Simulation summary

According to DFT (r2SCAN), B2NP (space group Pmn21) (at 6 GPa) has a longest N bond length in the first coordination shell of 1.705 Å and a relative volume change of -2.483 %.